Computed values

r2SCAN+rVV10 predicts that the reaction O-H* + ZnEt2 → O-ZnEt* + C2H6 (first ligand exchange) on GaN(0001) with θ(OH) = 0.75 and θ(H2O) = 0.25 per top-layer Ga atom (periodic surface cell, 1.05 nm²) (remark: not checked against measurements; the polar slab has an unscreened field) has an adsorption energy before reaction (negative if bound) of -0.67 eV.
rev-vdW-DF2//r2SCAN+rVV10 gives the etch step (*N)2SiF2 + CF4(g) → (*N)SiF3 + *N(CF3) (CF4 breaking the Si-N back bond; once the site has reacted with 1 HF; the site also has a dative bond to *NH2) on β-Si3N4(0001) with 6.0 F and 6.0 NH per nm² (1.50 nm² cell) (remark: not checked against measurements) an adsorption energy before reaction (negative if bound) of -0.16 eV and a reaction energy (from the separated reactants to the product) of 0.27 eV.
HSE06-D3(BJ)//r2SCAN+rVV10 predicts that the reaction O-Sn(NMe2)3* + H2O → O-Sn(NMe2)2(OH)* + HNMe2 (co-reactant's ligand exchange; following O-H* + Sn(NMe2)4 → O-Sn(NMe2)3* + HNMe2; the grafted Sn is bonded to two O of the surface) on monoclinic HfO2(-111) ALD starting surface with 2.3 terminal hydroxyls and 2.3 bridging hydroxyls (OH) per nm² (periodic surface cell, 1.31 nm²) (remark: not checked against measurements) has an adsorption energy before reaction (negative if bound) of -1.27 eV, a reaction energy (from the separated reactants to the separated products) of -0.34 eV, a reaction energy (from the separated reactants to the adsorbed products, before desorption) of -0.80 eV and a desorption energy of the gaseous product of 0.46 eV.
r2SCAN+rVV10 predicts that the reaction O-Sn(iPr)(NMe2)2* + H2O → O-Sn(iPr)(NMe2)(OH)* + HNMe2 (co-reactant's ligand exchange; following O-H* + Sn(iPr)(NMe2)3 → O-Sn(iPr)(NMe2)2* + HNMe2; the grafted Sn is bonded to one O of the surface) on hydroxylated rutile SnO2(110) with 4.7 terminal OH and 4.7 bridging OH per nm² (periodic surface cell, 1.29 nm²) (remark: not checked against measurements; sensitive to the slab's thickness) has an adsorption energy before reaction (negative if bound) of -0.70 eV.
HSE06-D3(BJ)//r2SCAN+rVV10 with a ωB97M-V cluster correction gives the reaction H2O(g) → OH* + H* (dissociative adsorption; OH goes to the Sn atom and H to the Ge atom) at the two atoms of one dimer (bare Ge and bare Sn) on otherwise hydrogen-covered germanium (001)-(2×1) surface (periodic surface cell, 2.56 nm²) (remark: not checked against measurements) an adsorption energy before reaction (negative if bound) of -0.63 eV and a reaction energy (from the separated reactants to the product) of -1.07 eV.
HSE06-D3(BJ)//r2SCAN+rVV10 with a CCSD(T) cluster correction gives the etch step (*O)2SiCl2 + Cl2(g) → (*O)SiCl3 + *OCl (Cl2 breaking the Si-O back bond; once the site has reacted with 1 HCl) on (101)-oriented α-cristobalite SiO2 with 4.9 single surface silanol groups per square nanometer (supercell cross-section 1.63 nm²) (remark: not checked against measurements) an adsorption energy before reaction (negative if bound) of -0.35 eV and a reaction energy (from the separated reactants to the product) of 1.35 eV.
RPBE//r2SCAN+rVV10 predicts that the etch step (*Si)2(*SiH)SiBr + HBr(g) → (*Si)(*SiH)SiBr2 + *SiH (HBr breaking the Si-Si back bond) on H/Si(100)-(2×1) with H-Si-Si-H dimers (supercell cross-section 1.18 nm²) (remark: not checked against measurements) has an adsorption energy before reaction (negative if bound) of 0.02 eV and a reaction energy (from the separated reactants to the product) of 0.51 eV.
r2SCAN+rVV10 predicts that the reaction TiCl4 → TiCl3* + Cl* (dissociative adsorption) on bare WO3(001) in the monoclinic phase (periodic surface cell, 1.08 nm²) (remark: not checked against measurements) has an adsorption energy before reaction (negative if bound) of -1.13 eV, a reaction energy (from the separated reactants to the product) of -0.82 eV and a reaction energy (from the separated reactants to the product, at the best site found) of -0.93 eV.
RPBE//r2SCAN+rVV10 gives the reaction Si-H* + ZrCp(NMe2)3 → Si-Zr(C5H5)(NMe2)2* + HNMe2 (ligand exchange on a hydrogen-ended surface) on Si0.5Ge0.5(100)(2×1)-H with all dimer atoms singly H-terminated (periodic surface cell, 1.22 nm²) (remark: not checked against measurements; one random arrangement of the alloy) an adsorption energy before reaction (negative if bound) of 0.50 eV, a reaction energy (from the separated reactants to the separated products) of 0.63 eV, a reaction energy (from the separated reactants to the adsorbed products, before desorption) of 1.25 eV and a desorption energy of the gaseous product of -0.62 eV.
rev-vdW-DF2//r2SCAN+rVV10 gives the reaction GeH3C4H9(g) → GeH2C4H9* + H* (dissociative adsorption) at the two atoms of one dimer (bare Ge and bare Ge) on otherwise hydrogen-covered germanium (001)-(2×1) surface (periodic surface cell, 2.56 nm²) (remark: not checked against measurements) an adsorption energy before reaction (negative if bound) of -0.55 eV and a reaction energy (from the separated reactants to the product) of -1.62 eV.
r2SCAN+rVV10 gives the reaction O-H* + Sn(OMe)4 → O-Sn(OMe)3* + MeOH (first ligand exchange) on amorphous InGaZnO4 with 6.9 OH per nm² (1.16 nm² cell) (remark: not checked against measurements; one patch of a glass that a learned potential made) an adsorption energy before reaction (negative if bound) of -3.14 eV, a reaction energy (from the separated reactants to the separated products) of -1.94 eV, a reaction energy (from the separated reactants to the separated products, at the best site found) of -2.14 eV, a reaction energy (from the separated reactants to the adsorbed products, before desorption) of -2.92 eV and a desorption energy of the gaseous product of 0.98 eV.
r2SCAN+rVV10 gives the etch step (*C)2(*CH)CH + H(g) → (*C)2CH2 + *CH• (H• breaking the C-C dimer bond) on mono-H diamond(100)-(2×1), one H per dimer atom (1.01 nm^2 surface supercell) (remark: not checked against measurements) an adsorption energy before reaction (negative if bound) of -0.09 eV and a reaction energy (from the separated reactants to the product) of -0.85 eV.
RPBE//r2SCAN+rVV10 gives the ligand transfer F* + BCl3 → Cl* + BFCl2, which hands Cl to a top Hf atom (originally bonded to 6 F) on amorphous HfOF2 (1.39 nm² cell) (remark: not checked against measurements; one site of one small amorphous model) an adsorption energy before reaction (negative if bound) of 0.64 eV, a reaction energy (from the separated reactants to the separated products) of -0.24 eV, a reaction energy (from the separated reactants to the adsorbed products, before desorption) of -0.01 eV and a desorption energy of the gaseous product of -0.23 eV.
RPBE//r2SCAN+rVV10 gives the ligand transfer F* + GaCl3 → Cl* + GaFCl2, which hands Cl to a top Zr atom (originally bonded to 6 F) on ZrF4(100) in the β phase (1.54 nm^2 surface supercell) (remark: not checked against measurements) an adsorption energy before reaction (negative if bound) of 0.12 eV, a reaction energy (from the separated reactants to the separated products) of 0.72 eV, a reaction energy (from the separated reactants to the adsorbed products, before desorption) of 0.56 eV and a desorption energy of the gaseous product of 0.16 eV.
RPBE//r2SCAN+rVV10 predicts that the ligand transfer O* + CF4 → O-CF3* + F*, which hands F to a top Mg atom (originally bonded to 5 O) on bare MgO(100) (1.41 nm² cell) (remark: not checked against measurements) has an adsorption energy before reaction (negative if bound) of 0.17 eV and a reaction energy (from the separated reactants to the product) of 0.08 eV.
rev-vdW-DF2//r2SCAN+rVV10 gives the reaction Co(CO)3(NO) → Co(CO)2(NO)* + CO (neutral ligand's displacement) on hydroxylated α-Al2O3(0001), with 15.3 bridging OH per nm² (1.37 nm² cell) (remark: not checked against measurements) an adsorption energy before reaction (negative if bound) of -0.38 eV, a reaction energy (from the separated reactants to the separated products) of 0.56 eV, a reaction energy (from the separated reactants to the separated products, at the best site found) of 0.52 eV, a reaction energy (from the separated reactants to the adsorbed products, before desorption) of 0.35 eV and a desorption energy of the gaseous product of 0.21 eV.